{"compound": "alpha-quartz GeO2(0001) slab", "space_group": "P3_121", "system": "11.6 Å thick film", "method": "LDA", "conduction band minimum below the vacuum level [eV]": 5.48}
{"compound": "PtNiGe2", "space_group": "P2_1/m", "method": "GGA-PBE", "near-Fermi-level density of states (DOS, window half-width ≈ 0.2 eV) [states/eV per atom]": 0.366}
{"compound": "Mo3Ag", "space_group": "P2/m", "system": "neutral Ag-on-Mo antisite (14-fold site), 24-atom cell, Mo-rich", "method": "r²SCAN", "formation enthalpy [eV]": -0.60}
{"compound": "InGaSe2", "space_group": "R3m", "system": "sheet, 1 layer", "method": "PBE+D3(BJ)", "cleavage energy E_cl [J m⁻²]": 0.31}
{"compound": "Ga5AlAs6", "space_group": "R3", "system": "S dopant on an As site (S_As) (site 3 of 4), on 1 of 12 sublattice sites", "method": "PET-OMat-S (machine-learned potential)", "ΔE_sub [eV]": -0.12}
{"compound": "BiSbTe3", "space_group": "R3m", "system": "2D form, N = 3 layers", "method": "PBE+D3(BJ)", "remark": "doubtful", "conduction band minimum below the vacuum level [eV]": 4.43}
{"compound": "ordered Zr0.2Ti0.8N", "space_group": "Immm", "method": "PET-MAD-S 1.6 (machine-learned potential)", "lowest ω_opt(Γ) (< 0 if imaginary) [cm⁻¹]": 153.1}
{"compound": "NbV3O8", "space_group": "C2/m", "method": "HSEsol", "largest local magnetic moment (spin contribution) [Bohr magnetons]": 1.175}
{"compound": "BC2As", "space_group": "Pmm2", "system": "neutral C antisite on the B site (C_B), in-plane strain: +1% biaxial, plane: (100), cell size: 32 atoms, μ_i = μ_i(pure element)", "method": "PBE+D3(BJ)", "remark": "doubtful: it includes the strain energy of another functional's geometry", "formation enthalpy [eV]": 2.78}
{"compound": "HfTaNbC3", "space_group": "Imm2", "system": "neutral Nb antisite on the Hf site (Nb_Hf), pure-element reservoirs, 30-atom supercell", "method": "r²SCAN+D3(BJ)+SOC", "remark": "doubtful: it includes the strain energy of another functional's geometry", "formation enthalpy [eV]": 1.06}
{"compound": "ordered Sn0.25Si0.75O2", "space_group": "C2", "system": "neutral Si monovacancy (V_Si) (site 2 of 2), supercell of 24 atoms", "method": "HSE06@PBE", "remark": "doubtful", "theoretical largest E_g near the Fermi energy [eV]": 2.085}
{"compound": "ordered LaMg0.5Zn0.5", "space_group": "P4/mmm", "method": "r²SCAN", "atomic volume [Å^3/atom]": 28.7}
{"compound": "6H-SiC", "system": "Ga dopant on a Si site (Ga_Si) (site 1 of 3), 16.7% Ga doping", "method": "GGA-PBE", "remark": "doubtful", "average bond length at the dopant site (4 nearest neighbors) [angstrom]": 2.020, "relative change in mean atomic volume [%]": 3.263}
{"compound": "CdHgBe2S4", "space_group": "P3m1", "system": "(11-20) surface, 9.3 Å film", "method": "HSE06@PBE", "theoretical band gap [eV]": 2.56}
{"compound": "TiCuAl3(11-20) slab", "space_group": "P3m1", "system": "6.2 Å thick film", "method": "GGA-PBEsol", "work function [eV]": 4.30}
{"compound": "LaGaSb2", "space_group": "C2221", "method": "PET-OMat-S (machine-learned potential)", "formation enthalpy [eV atom⁻¹]": -0.69}
{"compound": "t-Te(10-11) slab", "system": "14.8 Å thick film", "method": "revPBE", "remark": "doubtful: it includes the strain energy of another functional's geometry", "surface energy γ [J m⁻²]": 0.14}
{"compound": "L11 PtCu", "space_group": "R-3m", "method": "GGA-PBE", "near-Fermi-level density of states (DOS, window half-width ≈ 0.2 eV) [states/eV per atom]": 0.439, "mean magnitude of the group velocity on the Fermi surface [10⁵ m/s]": 7.314}
{"compound": "ordered Hf0.75Ti0.25O2", "space_group": "I-42m", "system": "neutral Hf monovacancy (V_Hf) (8-fold site), supercell of 24 atoms", "method": "LDA", "total spin magnetic moment of the cell [Bohr magnetons]": 4, "largest local magnetic moment (spin contribution) [Bohr magnetons]": 0.497}
{"compound": "AgLiTaNbO6", "space_group": "R3", "method": "GGA-PBE", "atomic volume [Å^3/atom]": 12.0}
{"compound": "Cd4P6ICl", "space_group": "C2", "method": "PET-OMAD-S (machine-learned potential)", "Hill shear modulus [GPa]": 23.08, "modulus of elasticity (Hill average) [GPa]": 59.44, "highest Gamma-point phonon wavenumber of the calculated cell [cm⁻¹]": 451.8, "Poisson's ratio from the Hill-averaged bulk and shear moduli": 0.288, "longitudinal sound speed in the polycrystalline material [km/s]": 3.991, "polycrystalline shear wave velocity [km/s]": 2.179}
{"compound": "HfTiN2Br2", "space_group": "P2_1/m", "method": "PBE+D3(BJ)", "remark": "doubtful", "effective mass of electrons [m0]": 0.47}
{"compound": "TaC", "space_group": "P6_3mc", "system": "neutral Ta monovacancy (V_Ta) (site 1 of 2), 32-site supercell, μ_Ta at the Ta-rich limit", "method": "r²SCAN", "formation enthalpy [eV]": 4.12}
{"compound": "CaC2-II", "lab value": "CaC2 (C11, I4/mmm): formation enthalpy = -59.8 kJ/mol, or -0.207 eV/atom (298 K)", "method": "revTPSS", "remark": "doubtful: it includes the strain energy of another functional's geometry", "formation enthalpy [eV atom⁻¹]": -0.19}